Simulation summary

Cl_O defect in amorphous InGaZnO₄ with a low mass density of 5.53 g cm⁻³, O site originally coordinated by Ga (1.86 Å), Zn (1.96 Å) and In (2.11 Å) by HSE06 (relaxed in HSE06) (remark: a learned potential made the glass; not checked against measurements; one site in one model) => transition level below conduction band (+1/-1) -0.21 eV
F on O's site in amorphous In-Zn oxide (In:Zn = 1:2), at an O site originally bonded to Zn at 1.88 Å, Zn at 1.92 Å, Zn at 1.94 Å, Zn at 2.12 Å by hybrid DFT (HSE06) (remark: a learned potential made the glass; not checked against measurements; one site in one model) => transition level below conduction band (+1/-1) -1.26 eV
N occupying the oxygen site in amorphous 3:1:1 In-Ga-Zn oxide, O site, originally CN = 4 with r(O–In) = 2.12, 2.24, 2.34, 2.37 Å by DD-PBE0 (remark: a learned potential made the glass; not checked against measurements, and a related check on crystals missed; a single hole may be bound too weakly; one site in one model; includes a lasting rearrangement of the glass) => transition level below conduction band (+1/0) 0.30 eV, transition level above valence band (+1/0) 2.67 eV
O interstitial in 2:1:3 (In:Ga:Zn) amorphous In-Ga-Zn oxide, at a site where it rests at charge 0 as a peroxide ion, with O bonded to Zn at 1.95 Å, Zn at 2.13 Å, In at 2.24 Å, and O bonded to Zn at 2.02 Å, Ga at 2.16 Å, Zn at 2.47 Å by HISS (remark: a learned potential made the glass; not checked against measurements, and a related check on crystals missed; one site in one model; includes a lasting rearrangement of the glass) => transition level below conduction band (0/-2) 0.93 eV, transition level above valence band (0/-2) 2.18 eV